DFT results

PET-OMat-S (machine-learned potential) gives tetragonal intermetallic Sc4PdAg3 in P4/mmm a lowest zone-centre optic mode frequency (negative when imaginary) of 55.77 cm^-1.
rVV10 predicts that rhombohedral Ta2CSb2 in R-3m has an E_form of -0.2 eV atom⁻¹.